First-principles data

- Ir2NiSn4 [R-3m]: r²SCAN E_f -0.23 eV/atom
- AgGe4Rb3 [Pmmn]: r²SCAN E_f -0.24 eV/atom
- CoF7Li4 [Imm2]: r2SCAN+U E_f -2.81 eV/atom
- La2Se5SnZn [Cmc21]: r2SCAN+rVV10 E_f -1.54 eV/atom
- F2Np2O5Rb3 [Cmmm]: r2SCAN+U E_f -3.06 eV/atom
- AgCuScCl6 [C2/c]: r2SCAN+U E_f -1.45 eV/atom
- F6Fr2NaTi [C2/m]: r2SCAN+U E_f -3.33 eV/atom
- AuGa2La3 [P4/mmm]: r²SCAN E_f -0.68 eV/atom
- As3Cs5Ge [Pnma]: r2SCAN+rVV10 E_f -0.60 eV/atom
- Pd5CuAl2 [Pbam]: r²SCAN E_f -0.64 eV/atom
- GeMgO8P2 [C2/m]: r²SCAN E_f -2.38 eV/atom
- MgTi4S8 [R-3m]: r²SCAN E_f -1.57 eV/atom
- LaFe6Si6 [P6/mmm]: r²SCAN E_f -0.24 eV/atom
- LaRhS3 [Pnma]: r²SCAN E_f -1.56 eV/atom
- Sr3IrO6 [P1]: r²SCAN E_f -2.31 eV/atom
- ScNi3Zn2 [P6/mmm]: r²SCAN E_f -0.30 eV/atom
- Ca2MgZn3 [R-3m]: r²SCAN E_f -0.22 eV/atom
- K2LiNaO2 [Ibam]: r²SCAN E_f -1.39 eV/atom
- Au2Ca6Mg [Immm]: r²SCAN E_f -0.45 eV/atom
- Al5MnSc [P4/mmm]: r²SCAN E_f -0.32 eV/atom
- Ni6SnTe2 [I4mm]: r²SCAN E_f -0.14 eV/atom
- Sr3YCrO6 [R-3c]: r2SCAN+U E_f -3.16 eV/atom
- Ca3Ni2Ge7 [Cmmm]: r²SCAN E_f -0.45 eV/atom
- Cl3GaGd3 [Pm-3m]: r2SCAN+rVV10 E_f -1.78 eV/atom
- La4O19Rh6 [I23]: r²SCAN E_f -1.91 eV/atom
- Fe2NiPt6 [Fmmm]: r²SCAN E_f -0.29 eV/atom
- H8K3Rb5 [R-3m]: r2SCAN+rVV10 E_f -0.28 eV/atom
- Pb2V5O12 [P2/c]: r2SCAN+U E_f -2.28 eV/atom
- Ca7Ga3N2 [Cmmm]: r²SCAN E_f -0.70 eV/atom
- Sc5IrAg4 [P4/mmm]: r²SCAN E_f -0.43 eV/atom
- CdScSn [Cmmm]: r²SCAN E_f -0.44 eV/atom
- AlFe6Si [P4/mmm]: r²SCAN E_f -0.19 eV/atom